Computed values

r2SCAN meta-GGA run on Ti substituting for Ru at the Σ9 (221)[1-10] symmetric tilt grain boundary in CsCl-type RuAl, substituting for Ru 1.3 Å from the boundary plane, one solute atom per 0.80 nm² (remark: not checked against measurements) finished: E_seg relative to a substitutional site in bulk RuAl (negative if bound) = -0.86 eV
RPBE//r²SCAN+rVV10 run on bare hexagonal La2O3(0001), reaction La(acnac)3* + 3 H* (on O) → La vacancy holding 3 H + La(acnac)3(g) (acnac = 4-iminopent-2-en-2-olate) at a top La atom (originally bonded to 6 O), 1.20 nm² cell (remark: not checked against measurements; a state may be metastable; crowded by its periodic images) finished: energy change on desorption of the etch product = -1.39 eV
r2SCAN meta-GGA run on Si2N2O, struck O lattice atom, Si2N2O-type structure (a > b > c), 2 Si neighbours, 200 atoms, 0 K, knock-on launched ≈3° from one of its bond directions, towards that neighbour, 3° off the nearest bonded-neighbour direction, 84° to the c axis, 0.1 Å impact parameter with the Si atom 1.6 Å ahead, single 51.4 eV recoil (remark: not checked against measurements) finished: stored energy of the relaxed damage = 21.15 eV
r²SCAN+rVV10//rev-vdW-DF2 run on reaction Ti(CH3)2Cp2* + H* → Ti(CH3)2(Cp)* + CpH* on Si-terminated C54-TiSi2(111) precovered with 13.2 H per nm², slab area 1.82 × 10⁻¹⁴ cm² per cell (remark: the same calculation in rev-vdW-DF2 missed its lab check on clean surfaces' barriers; the layer has a lower arrangement that the search missed; the surface itself rearranges; the layer rearranges into a lower form than its reference; the search may have missed a lower arrangement of the layer; may include a further rebuilding of the surface; only an estimate, as no saddle converged; the clean surface's cell may differ in width; the clean surface's value is doubtful) finished: ETS(covered) − ETS(clean), both relative to the gas phase = -0.31 eV
HSE06 (partly with r²SCAN force constants) + T-matrix and Boltzmann transport run on β-Ga2O3 (C2/m), Se on O's site, threefold (two octahedral Ga neighbors) O site, charge +2, Se relaxed off the site, no free-carrier scattering, 1e20 defects/cm³ (remark: the same calculation in r2SCAN missed its lab check on dopants that give free carriers) finished: average phonon-defect relaxation rate 1/τ at 1.5 THz, mass mismatch only = 0.38 ns⁻¹, average phonon-defect relaxation rate 1/τ at 2 THz, mass mismatch only = 1.7 ns⁻¹, average phonon-defect relaxation rate 1/τ at 3 THz, mass mismatch only = 18 ns⁻¹, average phonon-defect relaxation rate 1/τ at 4 THz, mass mismatch only = 26 ns⁻¹, average phonon-defect relaxation rate 1/τ at 6 THz, mass mismatch only = 28 ns⁻¹
r²SCAN molecular dynamics run on InP(100)-(2×2), ending in P dimers with one H each, recoil ejection of H from the surface, 3.532 eV primary knock-on atom H in the topmost position, 1 H–P bond to the slab, directed along the normal toward vacuum, 1.39 nm² cell, 0 K, one simulation finished: atomic-sphere magnetic moment of the H at t = 2.22 fs = 0.00 μ_B, atomic-sphere magnetic moment of the H at t = 5.36 fs = 0.25 μ_B, atomic-sphere magnetic moment of the H at t = 10.44 fs = 0.34 μ_B, atomic-sphere magnetic moment of the H at t = 18.03 fs = 0.37 μ_B
r²SCAN+rVV10 run on HfO2 in the tetragonal P42/nmc structure with Tb replacing 6.25% of the cations, charge-balanced by vacancies on 1.56% of the O sites, unstressed, disorder represented by a single Hf30Tb2O63 quasirandom cell (remark: this method missed its lab check; functionals disagree widely) finished: mean strain-clamped static permittivity, electronic plus ionic = 63.6, smallest principal component of the clamped static dielectric tensor = 20.4, intermediate principal component of the static permittivity tensor (clamped) = 72.4, largest principal static relative permittivity ε^S = 98.1
HSE06 hybrid DFT run on monoclinic HfO2 (P21/c, No. 14), (Ta_Hf–In_Hf) defect complex, charge +1, spin 1/2, about C1 symmetry, nucleus: Hf with 7 O at 2.03 to 2.20 Å, 2.14 Å from the atom with the most spin (remark: the isotropic part lacks core polarization) finished: A_iso(¹⁷⁷Hf) = -18.8 MHz, ¹⁷⁷Hf anisotropic hyperfine parameter b (A∥ = a + 2b) = -0.78 MHz
HSE06 ΔSCF run on Al0.25Ga0.75N/Si3N4 heterostructure formed on the polar surfaces of Al0.25Ga0.75N, N atom (bonded to 4 Si at 1.75 to 1.93 Å; 2.1 Å from the defect's centre; 4.2 Å into the amorphous Si3N4 from the interface at the N face (000-1) of Al0.25Ga0.75N) at an N vacancy (charge +1; 4.0 Å into the amorphous Si3N4 from the interface at the N face (000-1) of Al0.25Ga0.75N) in a stack (remark: atoms' shifts narrowly missed their lab check; one small model of the interface; includes this model's interface dipole) finished: ΔEB(N 1s) with respect to the mean EB inside the Al0.25Ga0.75N without the defect = 1.76 eV
HSE06 hybrid DFT run on α-quartz SiO2 (P3221), As on Si's site next to C on O's site, net spin 0 μB at charge -1 and 1 μB at charge -2, in a metastable form at charge -1 (remark: it has rearranged away from the named sites; one charge is never the lowest (negative U); the pair isn't bound at some charges; such values missed their lab check) finished: lattice relaxation energy in charge state -1, starting from the relaxed structure of charge state -2 = 2.23 eV, Huang-Rhys parameter for charge state -1, from the relaxed geometry of charge state -2 = 78, 1D effective phonon energy ħΩ, charge -1, -1/-2 CCD = 25 meV, 1D effective phonon energy ħΩ, charge -2, -1/-2 CCD = 28 meV, emission bandwidth at 0 K for hole capture by a center of charge -2 = 0.61 eV
RPBE//r²SCAN+rVV10 run on mono-F-terminated Si(100)-(2×1) (one F bonded to each dimer atom), etch step F(g) → F (on the site's own Ge), with the surface's Si-Si and Ge-F parted, and Si-F formed (the first reaction of F• near the Ge-Si back bond of (*Si)GeF3; once the site has reacted with 2 F2; Ge in place of the reacting Si atom), periodic surface cell, 1.18 nm² in area (remark: not checked against measurements) finished: energy of reaction, separated reactants to product = -3.22 eV
harmonic transition-state theory on r²SCAN+rVV10//rev-vdW-DF2 run on the reaction NbF5* → NbF4* + F* on Si-terminated NbSi2(10-12) precovered with 13.7 Si per nm², 1.53 nm² cell (remark: the same calculation in rev-vdW-DF2 missed its lab check on clean surfaces' barriers; the layer has a lower arrangement that the search missed; may be too fast, as any rise to the separated fragments isn't counted) finished: log10 of the reactive uptake coefficient per gas-surface collision at T = 300 °C = 0.0
ωB97M-V//r²SCAN+rVV10 run on β-ZrF4(100) with one added ZrF4 unit, reaction Zr* + 4 F* + 3 CF3COOH(g) → ZrF(CF3COO)3(g) + 3 HF(g) at the added Zr atom (originally bonded to 6 F), 1.54 nm² cell (remark: r2SCAN+rVV10 missed its lab check on which materials etch) finished: energy change of the overall reaction per etched atom = 2.57 eV
r2SCAN meta-GGA run on •Si≡C_3 centre near the polar-face 4H-SiC/SiO2 interface, 0.8 Å into the 4H-SiC from interface 1, the Si face, (0001), of 4H-SiC against SiO2, total charge -1, reaction: Si-H → bare Si + H in a nearby bond (remark: one path at one site in one model; the climb out of an intermediate well exceeds this barrier; more than one step, with one saddle converged; the same calculation in HSE06 missed its lab check) finished: reverse barrier = 0.13 eV
LAK on r²SCAN geometries run on amorphous multicomponent oxide with In, Ga and Zn cations in a mole ratio of 3:2:1, O atom (bonded to 3 In; 3.79 Å from the defect) at an O vacancy (charge 0; the missing O was bonded to 3 In and 1 Ga; nearest metals Ga at 1.6 Å, In at 2.0 Å, In at 2.6 Å, In at 2.6 Å and In at 3.6 Å) (remark: such values missed their lab check; a learned potential made the glass) finished: ¹⁷O QCC (C_Q) = 5.05 MHz
CCSD(T)//ωB97X-D3(BJ) run on the gas-phase dissociative ionization e⁻ + GaMe(Me-amd) → Ga(Me-amd)⁺ + CH3 + 2 e⁻, Me-amd: N,N'-dimethylacetamidinato (remark: not checked against measurements) finished: 0 K thermochemical threshold energy = 8.63 eV
PBE0-D4//rev-vdW-DF2 run on gaseous Ga2(C3H7S)6 in the saturated vapor over solid Ga2(C3H7S)6 (C3H7S has SMILES CC(C)[S-]), hypothetical molecular crystal, packing as in the Al analogue, space group P-1, 1 formula unit per primitive cell, disorder removed by choosing one ordered arrangement (remark: the same calculation in rev-vdW-DF2 missed its lab check on differences between like compounds; melting and decomposition are ignored; this method overstates metal-organics' vapor pressures, on average over tenfold) finished: molar fraction at a saturation vapour pressure of 1 Torr = 0.97
harmonic transition-state theory on RPBE//rev-vdW-DF2 run on SiH3N(CH3)2* → SiH2N(CH3)2* + H* step on a NiSi(111) slab with Ni/Si termination and 1.9 Me-amd per nm² already adsorbed, 1.54 nm² cell, Me-amd: N,N'-dimethylacetamidinate (remark: the layer rearranges into a higher form than its reference, and a lower one may exist; an adsorbed state may be short-lived; the search may have missed a lower arrangement of the layer; may be too fast, as any rise to the separated fragments isn't counted; the reactant is unbound in this method, so this means little) finished: log10 of the rate constant of the forward reaction in s⁻¹ at 200 °C = 10.2, log10 of the rate constant of the forward reaction in s⁻¹ at 300 °C = 10.7, log10 of the rate constant of the forward reaction in s⁻¹ at 400 °C = 11.1
HSE06 on r²SCAN geometries run on indium zinc oxide (amorphous, 1 In per 5 Zn), O atom (bonded to 1 In and 3 Zn; 3.75 Å from the defect) at an O vacancy holding one H (charge +1; as H on metal; the missing O was bonded to 1 In and 3 Zn; nearest metals Zn at 2.0 Å, Zn at 2.2 Å, In at 2.6 Å, Zn at 2.7 Å and Zn at 3.2 Å) (remark: such values missed their lab check; a learned potential made the glass) finished: ¹⁷O QCC (C_Q) = -2.80 MHz
rev-vdW-DF2//r²SCAN+rVV10 run on unpassivated clean GaAs(110) surface, reaction CBr4(g) → CBr3* + Br* (dissociative adsorption; CBr3 goes to the As atom and Br to the Ga atom) at two top atoms that face each other across a trough (bare Ga and bare As), slab model with a 1.35 nm² lateral cell (remark: not checked against measurements) finished: adsorption energy before reaction (negative if bound) = -0.55 eV, product energy referenced to the separated reactants = -1.47 eV
binary-encounter-Bethe (BEB) theory on Hartree-Fock orbitals with an ωB97M-V threshold run on gaseous [InI3]2, name: indium triiodide dimer (remark: this method missed its lab check) finished: total electron ionization (EI) cross-section maximum = 35.7 Å²
r2SCAN meta-GGA run on orthorhombic Hf0.5Zr0.5O2 slab between the (111) surfaces of two TiN electrodes, O atom (bonded to 1 Zr at 2.02 Å and 3 Ti at 2.07 to 2.12 Å; 2.9 Å from the defect's centre; 1.1 Å outside the electrode's outer plane that the polarization points towards) at Cl on O's site (1.6 Å into the orthorhombic Hf0.5Zr0.5O2 from the electrode's outer plane that the polarization points towards) in a stack (remark: one small model of the interface; includes a wider rearrangement of the stack; atoms move off their sites; the stack's own moments are left out) finished: ground-state net Bader charge on the oxygen atom = -1.37 e
DFT (PBEsol) run on a single Ti adatom at a B step (with a triangular microfacet) of Ti(0001) (remark: the same calculation in r2SCAN+rVV10 missed its lab check on barriers; functionals disagree on its spin) finished: terrace hopping barrier, upper terrace = 0.067 eV, step-descent barrier by hopping, from the upper step edge = 1.341 eV, Ehrlich–Schwoebel barrier for hopping (step-descent saddle energy minus terrace saddle energy) = 1.253 eV, Eex for descent of the step (from the upper edge) = 0.341 eV, additional step-edge barrier for exchange descent, taken as descent saddle energy minus terrace saddle energy = 0.253 eV
PBEsol (partly with r²SCAN force constants) + T-matrix and Boltzmann transport run on rhombohedral ZnInGaO4 (R3m, No. 160), Sr_In center, ordered approximant, 1e20 defects/cc, each with charge -1, excl. free-carrier scattering, directional avg. (remark: the same calculation in r2SCAN missed its lab check on dopants that give free carriers; the defect's scattering is probably a little low; the real, disordered material conducts heat much less well) finished: LTC at 300 K with the defect modelled solely by changes in interatomic force constants = 20.8 W m⁻¹ K⁻¹